Calculated properties

| crystal | symmetry | system | functional | remark | result |
|---|---|---|---|---|---|
| wurtzite Al₀.₆₇Sc₀.₃₃N with Hf on 2.08% of the cation sites and C on 2.08% of the anion sites | - | zero stress, one Al₃₁Sc₁₆HfCN₄₇ special quasirandom structure (SQS) | r2SCAN+rVV10 | - | mean Born effective charge of N, ⊥ c -2.79 e; average Born effective charge of N along the c axis -2.96 e; mean Born effective charge of C, ⊥ c -2.51 e; average Born effective charge of C along the c axis -3.39 e |
| free-standing (010) slab of polar orthorhombic (Pca21) Hf₀.₅Zr₀.₅O₂ with 4 cation layers | - | polar axis c, Hf and Zr in alternate planes, in-plane lattice relaxed, with areas as cut, bare | HSE06 on r2SCAN+rVV10 geometries | this method missed its lab check; the k-mesh can miss a band edge | ionization energy from the bulk VBM averaged over both surfaces 8.64 eV |
| amorphous InGaZnO₄ cooled from the melt at 270 K/ps | - | O atom (bonded to 2 In, 1 Ga and 1 Zn; 3.96 Å from the defect) at an O vacancy (charge +2; the missing O was bonded to 2 In and 1 Ga; nearest metals Ga at 2.1 Å, In at 2.4 Å, In at 2.8 Å, Ga at 3.5 Å and In at 3.8 Å) | LAK on r2SCAN geometries | such values missed their lab check; a learned potential made the glass; includes a lasting rearrangement of the glass | ¹⁷O quadrupole coupling constant (C_Q) 0.96 MHz |
| Ir(acac)3 adsorbed on hydroxylated α-Al₂O₃(0001), with 15.3 bridging OH per nm² | - | molecularly adsorbed at 0.73 per nm² | r2SCAN+rVV10 | - | total Bader charge summed over the adsorbate atoms, net of nuclear charge -0.02 e; shift in the local vacuum level above the surface upon adsorption 0.01 eV |
| 3C-SiC | F4̄3m | lithium replacing carbon, 1E20 defects/cm3 of charge +3, Li shifted off its lattice site (interstitial-like, adjacent vacancy), phonon scattering by carriers not included | r2SCAN + T-matrix and Boltzmann transport | this method missed its lab check on dopants that give free carriers; the defect's scattering is probably a little low; may not be converged in the phonon mesh | decrease in the lattice contribution to the thermal conductivity at 300 K 57 %; increase in thermal resistivity at 300 K 2.6 m K/kW |
| interstitial O in amorphous Ga-Zn-O with an Ga/Zn atomic ratio of 1/1 | - | where the defect of charge 0 is a peroxide species, first O coordinated to Ga at 1.88 Å and Zn at 1.99 Å, second to Zn at 1.98 and 1.98 Å, EF at the bottom of the conduction band, with respect to 1/2 O₂ | HSE06 (relaxed in HSE06) | a learned potential made the glass; not checked against measurements, and a related check on crystals missed; one site in one model | charged-state formation energy (q = 0) 1.00 eV; charged-state formation energy (q = -1) 0.35 eV; charged-state formation energy (q = -2) -1.01 eV |
| N dopant at the O site of amorphous Ga-Zn-O with cation ratio Ga:Zn = 2:1 | - | O site originally coordinated by two Ga at 1.83 and 1.94 Å and one Zn at 2.09 Å | HISS | a learned potential made the glass; not checked against measurements, and a related check on crystals missed; a single hole may be bound too weakly; one site in one model | (0/−) thermodynamic transition level below the conduction band edge 1.71 eV; (0/−) thermodynamic transition level above the valence band edge 2.54 eV |
| amorphous indium gallium zinc oxide with an atomic ratio of In:Ga:Zn = 2:1:1 | - | Zn atom (bonded to 4 O; 3.19 Å from the defect) at an O vacancy (charge +2; the missing O was bonded to 1 In and 2 Ga; nearest metals In at 2.1 Å, Ga at 2.6 Å, Ga at 2.7 Å, Zn at 3.2 Å and In at 3.3 Å) | HSE06 on r2SCAN geometries | such values missed their lab check; a learned potential made the glass | ⁶⁷Zn NQCC (C_Q) 29.1 MHz |